First-principles data

- amorphous InGaZnO₄, Zn atom (neighbours O at 1.94, 1.95 and 2.02 Å; H at 1.66 Å; nearest metal Zn at 2.93 Å; 1.66 Å from the defect) at an O vacancy holding two H (charge 0; as two H on metals; the missing O was bonded to 3 In and 1 Zn; nearest metals In at 2.1 Å, In at 2.3 Å, Zn at 2.3 Å, In at 2.4 Å and Zn at 2.9 Å): r²SCAN (remark: not checked against measurements; a learned potential made the glass; includes a lasting rearrangement of the glass; with the core hole its sign may differ) initial-state Zn 1s core-level shift (CLS) from the mean Zn binding energy in the defect-free film 0.56 eV, change in the atom's initial-state Zn 1s binding energy on introducing the defect 0.55 eV